[DFT-r2SCAN] monoclinic Cs₂WO₂S₂ [C2/c]: electron band mass = 1.57 m_0
[TASK] monoclinic Mo₃S₃SeTe₂ [Cm] (remark: doubtful): electron band mass = 0.81 m_0
[DFT-r2SCAN] K2Na2SnO4 [C2/m]: electron band mass = 0.39 m_0
[DFT-r2SCAN] monoclinic Ge₂SO₃ [P2₁]: electron band mass = 0.45 m_0
[LMBJ] monoclinic CdAlGeN₃ [P2₁]: electron band mass = 0.28 m_0
[DFT-r2SCAN] monoclinic ordered In₀.₂₅Ga₀.₅Al₀.₂₅Sb [Cm]: electron band mass = 0.04 m_0
[DFT-r2SCAN] monoclinic Li₄TiSnN₄ [C2/m] (remark: doubtful): electron band mass = 1.17 m_0
[DFT-r2SCAN] HfGeO4 [Cmmm]: electron band mass = 0.37 m_0
[TASK] tetragonal SrZrO₂S [P4mm]: electron band mass = 0.54 m_0
[BEEF-vdW] rhombohedral ordered In₀.₂Al₀.₈P₀.₈Sb₀.₂ [R3m]: electron band mass = 0.38 m_0
[rVV10] trigonal ZrSn₃S₃Se₅ [P3m1]: electron band mass = 0.44 m_0
[DFT-r2SCAN] tetragonal CsRbHgO₂ [I4mm]: electron band mass = 0.82 m_0
[r2SCAN-L] cubic Rb₃NbSe₄ [I-43m]: electron band mass = 1.03 m_0
[DFT-r2SCAN] tetragonal CaZnSiTe₄ [I-4]: electron band mass = 1.81 m_0
[DFT-r2SCAN] rhombohedral Sr₃Be₃SbAs₂H₃ [R3]: electron band mass = 0.52 m_0
[rVV10] monoclinic ordered CdBr₀.₂₅Cl₁.₇₅ [Pm]: electron band mass = 0.32 m_0
[DFT-PBEsol] tetragonal ordered Ge₀.₇₅Si₀.₂₅ [P-4m2], at 6 GPa (remark: doubtful): electron band mass = 0.38 m_0
[DFT (LDA)] rhombohedral LuH₂Cl [R-3m]: electron band mass = 0.66 m_0
[DFT-r2SCAN] Ga5P2As2Sb [I-4m2]: electron band mass = 0.08 m_0
[DFT-HSE06] orthorhombic Sr₅CaAs₄P₂ [Amm2]: electron band mass = 0.21 m_0
[DFT-r2SCAN] monoclinic Rb₄AuBr₂Cl [P2/m] (remark: doubtful): electron band mass = 0.91 m_0
[BEEF-vdW] LuBiO4 [C2/c]: electron band mass = 0.25 m_0
[DFT-r2SCAN] tetragonal RbKCdTe₂ [I-4m2]: electron band mass = 0.17 m_0
[vdW-DF3-opt1] rhombohedral InBPSb [R3m]: electron band mass = 0.31 m_0